DFT results

Q: What does optB88-vdW//rev-vdW-DF2 give for the elementary step acac* → CH3C(O)CC(CH3)O* + H* on the (111) surface of iridium (acac: acetylacetonate) (remark: not checked against measurements)?
A: The ΔE_rxn (species adsorbed separately) is -0.36 eV.

Task: estimate the optB88-vdW//r²SCAN+rVV10 result for the reaction SiH3(NiPr2) → SiH2(NiPr2)* + H* (SiH3(NiPr2) = (diisopropylamino)silane) on clean Cu(111) surface (lateral cell area: 0.88 nm²) (remark: not checked against measurements).
Answer: E(adsorbed products) − E(separated reactants), with the surface annealed -1.14 eV